Crystal; Space group; Case; Functional; Remark; Result
Ba4In2Se5Te2; P4/mbm; indium vacancy defect (Vac_In); r2SCAN+rVV10 with HSE06 band edges; -; emission bandwidth at 300 K for electron capture by a center of charge -2 0.42 eV
Ba3PtS2(103) surface; Immm; Ba3PtS2 termination above Ba3PtS2, from the bulk band edges; r2SCAN+rVV10; -; ionisation energy 4.44 eV
H2O3PRb(010) surface; P21/c; a half-occupied layer of H termination above O (out of H2O), RbO, P, O, 2 H (out of H2O), O, a half-occupied layer of H and RbO; r2SCAN; -; E_surf 0.26 J m⁻²
CsFO7P2Si; P21; substitutional barium on the cesium site (Ba_Cs); HSE06; -; "(+/-) CTL above the VBM 5.19 eV; (+/-) CTL below the CBM 2.08 eV; (-/3-) CTL above the VBM 5.94 eV; (-/3-) CTL below the CBM 1.33 eV"
H4Ni3O9Si2; P31m; -; r2SCAN+U+rVV10; -; "first-neighbor distance r(H–O) 0.96 Å; first-neighbor distance r(Si–O) 1.59 Å; first-neighbor distance r(Ni–O) 2.01 Å"
2H-WSe2; P63/mmc; Cl on Se's site next to a vacancy of Se; r2SCAN; -; "E_bind for Cl_Se⁺ + Vac_Se⁰ → (Cl_Se–Vac_Se)⁺ (positive = bound) 0.14 eV; E_bind for Cl_Se⁺ + Vac_Se⁻ → (Cl_Se–Vac_Se)⁰ (positive = bound) 0.65 eV"
O5V2; C2/m; substitutional molybdenum on the vanadium site (Mo_V); HSE06; further charges may be stable; "(+/0) CTL above the VBM 2.29 eV; donor ionization energy (+/0) 0.85 eV"
NiAs-type MgTe(11-24) surface; P63/mmc; MgTe termination above MgTe, from the bulk band edges; r2SCAN+rVV10; -; ionisation energy 5.04 eV